DFT-PBEsol run on bixbyite In2O3 in Ia-3, Zr on In's site, C2-symmetric In site, charge +1 finished: Zr self-force constant along the softest principal axis = 19.9 eV/Å², middle eigenvalue of the on-site force-constant matrix of Zr = 21.4 eV/Å², on-site IFC of Zr (stiffest axis) = 21.4 eV/Å²